Computed values

monoclinic HfO2 in P2_1/c, No. 14, As_Hf defect, charge 0, spin 1/2, about C1 symmetry, nucleus: Hf with 7 O at 2.03 to 2.24 Å, 3.69 Å from the atom with the most spin by HSE06 (remark: this charge is never the stable one; the isotropic part lacks core polarization) => ¹⁷⁷Hf A-tensor eigenvalue of smallest magnitude 10.4 MHz, intermediate-magnitude principal value of the ¹⁷⁷Hf hyperfine tensor 10.7 MHz, largest-magnitude principal value of the ¹⁷⁷Hf hyperfine tensor 15.2 MHz
the aqueous conversion of [La(SO4)(H2O)7]⁺ (capped square antiprismatic, singlet, ligand bound by 2 sulfuryl O) to [La(SO4)(H2O)8]⁺ (capped square antiprismatic, singlet, ligand bound by 1 sulfuryl O), balanced by liquid water; ligand, in any protonation state: sulfate by r2SCAN-D4/SMD//B3LYP-D4 with no outer waters (remark: not checked against measurements) => standard ΔG at 25 °C 13.0 kJ/mol
dissociation of an adsorbed C6 chain into CCCC* and C2* on the Ir(111) surface, chain-C6: a chain of bare carbon atoms by rev-vdW-DF2 (remark: this method missed its lab check) => forward activation barrier from the adsorbed reactant 2.09 eV
β-Si3N4 in P6_3/m, No. 176, Ca_Si defect, defects of charge -2 at 1×10²⁰ cm⁻³, no scattering by free electrons or holes, mean over crystal directions by r2SCAN + T-matrix and Boltzmann transport (remark: this method missed its lab check on dopants that give free carriers; this method makes the pure crystal's conductivity far too high) => lattice thermal conductivity at 300 K with defect scattering from the mass difference only 188 W m⁻¹ K⁻¹